Calculated properties

formula, symmetry, functional, Ni 3d PDOS at E_F (states/eV/Ni atom), Ga 4s PDOS at E_F (states/eV/Ga atom), Ga 4p PDOS at E_F (states/eV/Ga atom), Ge 4s PDOS at E_F (states/eV/Ge atom), Ge 4p PDOS at E_F (states/eV/Ge atom)
Ni7Ga2Ge2, P-6m2, r2SCAN, 0.43, 0.029, 0.21, 0.034, 0.23